First-principles data

According to BEEF-vdW, BaNi2Ge2 [Fmmm, #69] has a density of states within about 0.4 eV of the Fermi energy of 0.638 states/eV per atom. According to GAM, Pt8Ni2ZnHg [I4/mmm] has a density of states within about 0.4 eV of the Fermi energy of 1.021 states/eV per atom, a DOS spin polarization near EF of -39.29 %, a largest local magnetic moment (spin contribution) of 0.946 μB and an excess enthalpy over a mechanical mixture of P4/mmm Pt4NiZn and P4/mmm Pt4NiHg of 17.06 meV atom⁻¹.